| Formula | Space group | Method | Isochoric specific heat at 298 K [J/(g K)] |
|---|---|---|---|
| sarcopside ferrous phosphate | P2_1/c, monoclinic | r2SCAN+U | 0.619 |